Calculated properties

formula	functional	closest Rh separation at the energetically most favourable adsorption site [angstrom]	perpendicular height over the clean surface's highest atom, in the most favorable site [angstrom]	Bader charge q in the most favorable site [e]	adatom spin moment magnitude (Hirshfeld) at the preferred adsorption site [μB]	ΔE(hcp − fcc) [eV]
isolated Cu adatom on Rh(111) under 3% biaxial tensile strain	PBEsol	2.47	1.86	0.16	0.00	0.014